Computed values

Task: estimate the GGA-PBEsol result for breithauptite (NiSb) (P63/mmc) (+1.5% biaxial strain in the (0001) plane).
Answer: density of electronic states g(E) within roughly 0.2 eV on either side of the Fermi level 0.627 states/eV per atom and Fermi-surface average of vF 5.809 10⁵ m/s

Q: What does rSCAN give for hexagonal NbWSb₂ (No. 187)?
A: The density of electronic states g(E) within roughly 0.2 eV on either side of the Fermi level is 0.689 states/eV per atom and the Fermi-surface average of vF is 3.457 10⁵ m/s.

Task: estimate the r²SCAN result for tetragonal NiCoRuSi₆ (No. 107).
Answer: density of electronic states g(E) within roughly 0.2 eV on either side of the Fermi level 0.353 states/eV per atom

Task: estimate the revPBE result for tetragonal PdPt (No. 141) (shear strain of +2.4% between the [001] and [110] directions).
Answer: density of electronic states g(E) within roughly 0.2 eV on either side of the Fermi level 2.024 states/eV per atom, Fermi-surface average of vF 2.542 10⁵ m/s, elastic strain energy 2.010 meV atom⁻¹ and tangential stress 1.871 GPa

Task: estimate the PW91 result for orthorhombic Sn₂Ag₅Pd (No. 25).
Answer: density of electronic states g(E) within roughly 0.2 eV on either side of the Fermi level 0.294 states/eV per atom

Q: What does LDA give for tetragonal ZnAgZrC₂ (No. 119)?
A: The density of electronic states g(E) within roughly 0.2 eV on either side of the Fermi level is 0.445 states/eV per atom.

Q: What does r²SCAN give for Heusler MnCo2Si (Fm-3m)?
A: The density of electronic states g(E) within roughly 0.2 eV on either side of the Fermi level is 0.282 states/eV per atom, the Fermi-surface average of vF is 5.671 10⁵ m/s, the spin polarization near EF is 99.24 % and the largest local spin magnetic moment μ_spin is 3.079 μB.
Measurements on it find an ordered moment of 3.6 μB (L21, for Mn).

Task: estimate the rev-vdW-DF2 result for trigonal SiSbI (No. 156).
Answer: density of electronic states g(E) within roughly 0.2 eV on either side of the Fermi level 0.452 states/eV per atom and Fermi-surface average of vF 5.620 10⁵ m/s

Task: estimate the LAK result for rhombohedral NiPd (No. 166) (uniaxially strained by -1.5% along [112̄0]).
Answer: density of electronic states g(E) within roughly 0.2 eV on either side of the Fermi level 0.362 states/eV per atom, Fermi-surface average of vF 6.675 10⁵ m/s, spin polarization near EF -29.65 % and largest local spin magnetic moment μ_spin 1.077 μB

Task: estimate the GGA-PBE result for hexagonal HfTiN₂ (No. 187).
Answer: density of electronic states g(E) within roughly 0.2 eV on either side of the Fermi level 0.496 states/eV per atom and Fermi-surface average of vF 4.970 10⁵ m/s

Task: estimate the r2SCAN+rVV10 result for monoclinic ZrTaS₄ (No. 10).
Answer: density of electronic states g(E) within roughly 0.2 eV on either side of the Fermi level 0.336 states/eV per atom

Task: estimate the PW91 result for tetragonal CoCuYP₂ (No. 119) (uniaxially strained by -4.5% along [001], zero transverse strain).
Answer: density of electronic states g(E) within roughly 0.2 eV on either side of the Fermi level 0.337 states/eV per atom

Q: What does GGA-PBE give for trigonal RuWTa (No. 156)?
A: The density of electronic states g(E) within roughly 0.2 eV on either side of the Fermi level is 0.978 states/eV per atom and the Fermi-surface average of vF is 4.367 10⁵ m/s.

Q: What does r²SCAN give for monoclinic CrFeB₇C (No. 6)?
A: The density of electronic states g(E) within roughly 0.2 eV on either side of the Fermi level is 0.330 states/eV per atom.

Q: What does WC give for cubic VTi₃C₄ (No. 221)?
A: The density of electronic states g(E) within roughly 0.2 eV on either side of the Fermi level is 0.301 states/eV per atom.

Task: estimate the GGA-PBEsol result for TaW (Cmmm).
Answer: density of electronic states g(E) within roughly 0.2 eV on either side of the Fermi level 0.757 states/eV per atom and Fermi-surface average of vF 6.339 10⁵ m/s